Task: estimate the MACE-MPA-0+D3(BJ) (machine-learned potential) result for BaAl2HfO6 [R32].
Answer: formation energy -3.1 eV/atom

Q: What does PET-MAD-S 1.6+D3(BJ) (machine-learned potential) give for Hg6SeSTe4 [C222, no. 21]?
A: The formation energy is -0.2 eV/atom.